Simulation summary

Compound; Space group; Method; Remark; E_form [eV/atom]
Mn3ReO6; P-1, triclinic; PBE+U; -; -2.00
HfMnCo; Imma, orthorhombic; DFT-PBEsol; not the ground state; -0.34
TiNbS3Se; P3m1, trigonal; r2SCAN+rVV10; doubtful: it includes the strain energy of another functional's geometry; -1.25
Cu4As2Se; P-6m2, hexagonal; MACE-MPA-0 (machine-learned potential); -; 0.20